Calculated properties

VRb$_3$Te$_3$Se (R3m, no. 160)
functional: HSE06
theoretical energy gap: 1.5 eV